crystal & space group & system & functional & remark & result \\
\hline
monoclinic HfO2 & P2_1/c & vacancy–Sr complex (V_{O}–Sr_{Hf}), charge +1, spin 1/2, on the O site with 3 Hf at a mean 2.08 Å, about C1 symmetry, nucleus: Hf with 7 O at 2.02 to 2.26 Å, 4.19 Å from the atom with the most spin & DD-PBE0 on HSE06 geometries & this charge is never the stable one & net unpaired spin inside the atomic Voronoi polyhedron 0.001 electrons \\
bare NiSi (010) substrate (Pnma axes, b < a, c) & - & Hf atom (bonded to 4 N, and to Si and Ni of the surface) of intact adsorbed Hf(NMe2)4, adsorbed at an areal density of 0.44/nm² & PBEsol ΔSCF on r2SCAN+rVV10 geometries & not checked against measurements; the thin slab distorts; the surface is metastable, as it has a lower form; partly dissociated, with a bond stretched by over 18%; less sure for a transition metal in a compound & ΔBE(Hf 4f7/2) + Φ(adsorbate-free surface), relative to Hf coordinated to 4 N in gaseous Hf(NMe2)4 0.42 eV \\
uncovered (111) face of platinum & - & W atom (in F5W; bonded to 5 F, and to Pt of the surface) of the adsorbed product of the step WF6 → WF5* + F*, adsorbed at an areal density of 0.94/nm² & PBEsol ΔSCF on r2SCAN+rVV10 geometries & its lab check passed, but had no case like this; the program warned about the relaxation's electronic state; its calibration, in a metal, may not carry over; the product may have lower forms; less sure for a transition metal in a compound & W 4f7/2 binding energy (referenced to the Fermi level, calibrated to one measured line) 34.38 eV \\
β-Si3N4 & - & Si–Mg complex (Si_{N}–Mg_{Si}), on N bonded to 3 Si at 1.73 Å on average, magnetization 1 μB per cell at charge 0 and 0 μB per cell at charge -1, not the lowest-energy form at charge 0 & DFT-r2SCAN & it has rearranged away from the named sites; this method missed its lab check & (0/1−) thermodynamic transition level above the valence band edge 3.00 eV; (0/1−) thermodynamic transition level below the conduction band edge 1.99 eV \\
MgO & - & N–Li complex (N_{O}–Li_{Mg}), energetically preferred configuration in each charge state & DFT-r2SCAN & the supercell may bias an open shell's anisotropy; not checked against measurements & min eig(Pij), elastic dipole tensor, q = +3, EF − E_VBM = 0 (positive for expansion) 10.2 eV; intermediate principal component of the defect elastic dipole in charge state +3, Fermi energy at the valence-band maximum, positive for a defect that expands the host 13.5 eV; most positive principal value of the elastic dipole tensor for charge state +3, Fermi level pinned at the VBM (positive for an expansive defect) 25.1 eV \\
cleavage of the Si–Cl bond in the Si(SiH3)3–Cl cluster model of halogen-etched silicon by OH⁻ in aqueous solution & - & 2 additional explicit water molecules, 1 M etchant, direct pathway without adduct formation & ωB97M-V/C-PCM//B3LYP-D4 & this method missed its lab check & Gibbs free energy of the reactant complex relative to the separated reactants at 25 °C 33.9 kJ/mol; G_rel of the product complex (25 °C, reference: infinitely separated reactants) -104.4 kJ/mol \\
a-HfO2-coated a-InGaZnO4 & - & added O atom (bonded to 1 Zn at 2.00 Å, 1 Hf at 2.07 Å and 1 In at 2.13 Å; 1.1 Å into the amorphous InGaZnO4 from the interface) at interstitial O (charge -2; 1.1 Å into the amorphous InGaZnO4 from the interface) in a stack & HSE06 ΔSCF & atoms' shifts narrowly missed their lab check; one small model of the interface; includes a wider rearrangement of the stack; atoms move off their sites & core-level shift (CLS) of O 1s from its mean binding energy inside the pristine (defect-free) amorphous InGaZnO4 -1.61 eV \\
clean, distorted cubic TaN(100) surface & - & surface Ta atom (bonded to 5 N and H; 0.7 Å below the adsorbate-free surface's top heavy atom) beside intact adsorbed Sn(NMe2)4, adsorbed at an areal density of 0.65/nm² & r2SCAN ΔSCF on r2SCAN+rVV10 geometries & its lab check passed, but had no case like this; the thin slab distorts; the surface is metastable, as it has a lower form; the slab is probably too thin, so it may be 0.4 eV off; its calibration, in a metal, may not carry over; at best metastable, as a reacted form is lower & Ta 4f7/2 binding energy (referenced to the Fermi level, calibrated to one measured line) 23.79 eV \\
uncovered (0001) face of ruthenium & - & band of the C-H stretch of CH3 bonded to N (the higher in wavenumber of 2 such; 2 modes per cell) at the reacting site before the step NMe2* → MeN=CH2* + H* (earlier: NMe2 is adsorbed alone), simulation cell of 1.0 nm² & r2SCAN+rVV10 & - & average interatomic distance in the bonds that stretch 1.098 Å; k∥ (Cartesian, interatomic, along the bond) 28.4 eV/Å² \\
amorphous In-Ga oxide (In:Ga = 3:1) & - & O atom (bonded to 4 In; 3.31 Å from the defect) at an O vacancy (charge +2; the missing O was bonded to 2 In and 1 Ga; nearest metals Ga at 2.0 Å, In at 2.5 Å, In at 3.0 Å, In at 3.2 Å and Ga at 3.4 Å) & DFT-r2SCAN & not checked against measurements; a learned potential made the glass; includes a lasting rearrangement of the glass; without the cell's charged background, about 0.2 eV higher per unit of positive charge; with the core hole its sign may differ & initial-state O 1s binding energy relative to the average for oxygen in the defect-free film 0.14 eV; O 1s binding energy shift in the initial-state approximation, relative to the same atom without the defect -0.11 eV \\
gas-phase dissociative electron attachment e⁻ + SiCl3(NHtBu) → SiCl2(NHtBu) + Cl⁻ & - & - & CCSD(T)//ωB97X-D3(BJ) & not checked against measurements & reaction threshold energy from thermochemistry at 0 K 1.25 eV \\
MgZnO2 (Pmc21) with Si on 6.25% of the Zn sites (1.3×10²¹ cm⁻³) & - & ordered alloy, periodic array of neutral dopants, at the undoped r2SCAN lattice, no spin-orbit coupling & LAK on r2SCAN geometries & the same calculation in HSE06 missed its lab check & optical band gap widening of the undoped host with the same number of electrons in the rigid-band model 1.577 eV; optical effective mass of the undoped host in the rigid-band approximation at the same electron concentration 0.596 m_0; bare plasma energy for the same number of electrons in the rigid bands of the undoped host 2.47 eV \\
CCC* → C2* + C* on Co/Si-terminated CoSi2(110) & - & - & r2SCAN+rVV10//rev-vdW-DF2 & not checked against measurements & energy of reaction with all species adsorbed separately 0.35 eV \\
baddeleyite (ZrO2) & - & F–F complex (F_{i}–F_{O}), charge -1, spin 1/2, on the O site with 3 Zr at a mean 2.09 Å, about C1 symmetry, nucleus: Zr with 6 O at 2.03 to 2.30 Å and 1 F at 2.34 Å, 3.42 Å from the atom with the most spin & DFT-HSE06 & not checked against measurements & quadrupolar coupling constant of ⁹¹Zr -43.1 MHz; asymmetry parameter η 0.78 \\
4H-SiC & - & vacancy–P complex (V_{C}–P_{C}), C_k–C_k site pair, M(q = +3) = 0 μ_B, M(q = +2) = 1 μ_B & DD-r2SCAN + one-dimensional multiphonon theory with HSE06 coupling & the pair isn't bound at some charges; the repulsion is overstated; such values missed their lab check badly, and real capture can be far faster & direct MPE hole capture cross section at 300 K (initial charge +2) 5.8e-20 cm² \\
a-In–Ga–Zn–O with cation ratio In:Ga:Zn = 2:1:2 & - & Ga atom (bonded to 5 O; 3.19 Å from the defect) at an O vacancy holding one H (charge +1; as H on metal; the missing O was bonded to 2 In and 1 Zn; nearest metals In at 2.1 Å, Zn at 2.5 Å, Zn at 2.6 Å, In at 2.7 Å and Zn at 3.2 Å) & LAK on r2SCAN geometries & such values missed their lab check; a learned potential made the glass; the sign means little, as η is near 1 & ⁷¹Ga C_Q 21.1 MHz \\